Within rev-vdW-DF2//r2SCAN+rVV10, the reaction RuO(μ-O)2* + H2 → RuH(OH)(μ-O)2* on Si(100)-(2×1), with one H on each dimer atom, carrying the product of RuO4 → RuO3* + O* (with further changes of bonds, opening one of the surface's Si-Si bonds, with one of its O inserted into a bond of the surface) (surface cell area 1.18 nm²) (remark: not checked against measurements; its electronic state is in doubt; the precursor's own reaction is doubtful; the reference surface relaxed to a lower form; the surface rearranged as it relaxed) is found to have an activation barrier from the adsorbed state of 0.22 eV, a transition-state energy relative to the separated reactants of 0.15 eV and a highest barrier measured from an on-path minimum of 1.20 eV.

Within HSE06-D3(BJ)//r2SCAN+rVV10, the reaction Ru(C5H5)Et(CO)2* + H2 → RuHEt(CO)2* + CpH on amorphous Si3N4 with 4.3 NH2 and 4.3 NH per nm², carrying the product of RuCpEt(CO)2 → RuC9H10O2* (with new covalent bonds) (1.16 nm² cell) (remark: not checked against measurements; its edge-sharing tetrahedra may be unusually reactive; one patch of a glass that a learned potential made; the reference surface relaxed to a lower form; the slab has a lower form) is found to have an activation barrier from the adsorbed state of 1.82 eV, a transition-state energy relative to the separated reactants of 1.71 eV, a reaction energy to the adsorbed products, relative to the separated reactants of 1.14 eV, a ΔE_rxn (separated reactants → separated products) of 1.90 eV and a gaseous product desorption energy of 0.76 eV.

The reaction Ir(acac)3 → Ir(acac)2* + acac* (Ir(acac)3 = tris(acetylacetonato)iridium) on bare Ru(0001) (1.57 nm² cell) was studied in r2SCAN+rVV10 (remark: this method missed its lab check on barriers; crowded by its periodic images; the adsorbed molecule has a nearly broken bond), where its activation barrier from the adsorbed state equals 1.42 eV.

The reaction C6H11O* + H2 → C6H12O + H* at a full inhibitor layer of 3-hexyne (bound by hexyne + H* → C6H11*; 2.7 per nm²) on amorphous MoO3 slab with a surface OH density of 4.1 per nm², modeling the native oxide on molybdenum (surface cell area 1.46 nm²) was studied in HSE06-D3(BJ)//r2SCAN+rVV10 (remark: r2SCAN+rVV10 missed its lab check on layers' densities and losses; one patch of a glass that a learned potential made), where its activation barrier from the adsorbed state equals 2.50 eV, its transition-state energy relative to the separated reactants equals 2.38 eV, its reaction energy to the adsorbed products, relative to the separated reactants equals 0.93 eV, its ΔE_rxn (separated reactants → separated products) equals 1.54 eV and its gaseous product desorption energy equals 0.61 eV.

Within r2SCAN+rVV10, the reaction [C6H5O3P]H* + Ru(EtCp)2 → [C6H5O3P]Ru(EtCp)* + EtCpH (Ru(EtCp)2 = bis(ethylcyclopentadienyl)ruthenium) at a full inhibitor layer of phenylphosphonic acid (bound by PhPO3H2 → PC6H6O3* + ½ H2; 4.5 per nm²) on bare TiN(100) surface (surface cell area 1.78 nm²) (remark: not checked against measurements; from a constrained structure, not a true saddle; its electronic state is in doubt) is found to have an activation barrier from the adsorbed state of 7.18 eV.

The reaction Mo(cht)(CO)3 → Mo(cht)(CO)2* + CO* (Mo(cht)(CO)3 = tricarbonyl(cycloheptatriene)molybdenum) on clean Co(0001) (surface cell area 0.84 nm²) was studied in RPBE//r2SCAN+rVV10 (remark: r2SCAN+rVV10 missed its lab check on barriers), where its activation barrier from the adsorbed state equals 0.14 eV and its transition-state energy relative to the separated reactants equals 0.32 eV.

The reaction OH* + BuSH → SBu* + H2O (BuSH = butanethiol) on hydroxylated m-HfO2(-111) (2.3 terminal OH/nm², 2.3 bridging OH/nm²) (surface cell area 1.31 nm²) was studied in rev-vdW-DF2//r2SCAN+rVV10 (remark: r2SCAN+rVV10 missed its lab check on barriers; a lower path may exist), where its activation barrier from the adsorbed state equals 0.33 eV and its transition-state energy relative to the separated reactants equals -0.73 eV.

Within r2SCAN+rVV10, the reaction O-[C3H9Si]* + Cu(hfac)2 → O-Cu(hfac)* + [C3H9Si]hfac (Cu(hfac)2 = bis(hexafluoroacetylacetonato)copper) at a full inhibitor layer of (dimethylamino)trimethylsilane (bound by SiMe3(NMe2) + H* → SiC3H9* + C2H7N; 0.7 per nm²) on methylated a-SiO2 (SiOCH model) with 2.8 Si-CH3 and 1.4 OH per nm² (surface cell area 1.45 nm²) (remark: not checked against measurements; an unconfirmed saddle; crowded by its periodic images; one patch of a glass that a learned potential made; the slab may have a lower form) is found to have an activation barrier from the adsorbed state of 1.97 eV.

The reaction MoO2Cl2 → MoOCl2* + O* at a full inhibitor layer of aniline (bound by aniline → C6H6N* + ½ H2; 3.9 per nm²) on pristine cubic TaN(100), distorted (surface cell area 1.54 nm²) was studied in rev-vdW-DF2//r2SCAN+rVV10 (remark: not checked against measurements; from a constrained structure, not a true saddle; its electronic state is in doubt; other bonds change too; the adsorbed precursor is ionized, so this holds only at about one per cell; the ideal slab's distortion is peculiar to this cell), where its activation barrier from the adsorbed state equals 0.40 eV.

Within HSE06-D3(BJ)//r2SCAN+rVV10, the reaction O-H* + Ru(EtCp)2 → O-Ru(EtCp)* + EtCpH (Ru(EtCp)2 = bis(ethylcyclopentadienyl)ruthenium) at a full inhibitor layer of butanethiol (bound by BuSH + OH* → C4H9S* + H2O; 5.8 per nm²) on hydroxylated h-La2O3(0001) with 10.0 OH nm⁻² (surface cell area 1.20 nm²) (remark: not checked against measurements; crowded by its periodic images; from a constrained structure, not a true saddle; the slab has a lower form; the surface has many forms, and lower ones may exist) is found to have an activation barrier from the adsorbed state of 12.70 eV.

The reaction Ru(EtCp)2 → C14H17Ru* + H* (by C-H scission; Ru(EtCp)2 = bis(ethylcyclopentadienyl)ruthenium) at a full inhibitor layer of aniline (bound by aniline → C6H6N* + ½ H2; 3.9 per nm²), less one molecule per cell, on clean Cu(100) (surface cell area 1.01 nm²) was studied in rev-vdW-DF2//r2SCAN+rVV10 (remark: not checked against measurements; crowded by its periodic images; the inhibitors move aside, over an unknown barrier), where its activation barrier from the adsorbed state equals 1.54 eV.

Within optB88-vdW//r2SCAN+rVV10, the reaction Ru(EtCp)2 → Ru(EtCp)* + EtCp* (Ru(EtCp)2 = bis(ethylcyclopentadienyl)ruthenium) on amorphous Al2O3 slab terminated by 7.2 F per nm² (surface cell area 1.11 nm²) (remark: r2SCAN+rVV10 missed its lab check on barriers; an unconfirmed saddle; crowded by its periodic images; one patch of a glass that a learned potential made; the saddle may be that of another motion; the slab has a lower form) is found to have an activation barrier from the adsorbed state of 3.24 eV and a transition-state energy relative to the separated reactants of 1.84 eV.

Within ωB97M-V//r2SCAN+rVV10, the reaction MoOF3* + H2 → MoHOF2* + HF on hydroxylated monoclinic ZrO2(-111), with 4.5 bridging OH per nm², carrying the product of O-H* + MoOF4 → O-MoOF3* + HF (1.33 nm² cell) (remark: not checked against measurements; includes a rearrangement of the surface; the saddle may be that of another motion) is found to have an activation barrier from the adsorbed state of 1.28 eV.

Within rev-vdW-DF2//r2SCAN+rVV10, the reaction Ta(NtBu)(NMe2)3 → Ta(NtBu)(NMe2)2* + NMe2* (Ta(NtBu)(NMe2)3 = (tert-butylimido)tris(dimethylamido)tantalum) at a full inhibitor layer of aniline (bound by aniline → C6H6N* + ½ H2; 2.6 per nm²), less one molecule per cell, on bare Mo(110) (1.54 nm² cell) (remark: not checked against measurements; from a constrained structure, not a true saddle; its electronic state is in doubt) is found to have an activation barrier from the adsorbed state of 0.59 eV.